Simulation summary

PBE0-D3(BJ) run on gaseous Y(SiH3)3 finished: Y-Si distance (centre to ligand) = 2.882 Å, intrinsic atomic orbital charge on the central Y = 1.21 e, Bader charge on the central Y = 1.81 e